When LaAuSe (P4/nmm) is calculated with r2SCAN+rVV10, the volume per atom is 25.3 Å^3/atom.
We ran r²SCAN on monoclinic Sr2GeAsN (P21/m) and found that its average Bader charge of Sr is 1.43 e, its average Bader charge of Ge is 0.25 e, its average Bader charge of As is -1.31 e and its average Bader charge of N is -1.80 e.
We ran r²SCAN on hexagonal Zr6GeTe2 (P-62m) and found that its volume-normalized absorption cross section of a small nanosphere in water (400–700 nm) is 16 μm²/μm³ and its volume-normalized absorption cross section of a small nanosphere in water (700–1350 nm) is 3.7 μm²/μm³.
When the 151Eu Mössbauer spectrum of NaEuFeH6 (F-43m) is calculated with r²SCAN, the isomer shift (IS) at the Eu site relative to EuF3 is -7.5 mm/s, the Eu Mössbauer quadrupole coupling constant e²qQ is 6.15 mm/s, the electric field gradient (EFG) V_zz at europium nuclei is 4.89 ×10²¹ V/m² and the asymmetry parameter of the electric field gradient at Eu is 0.00.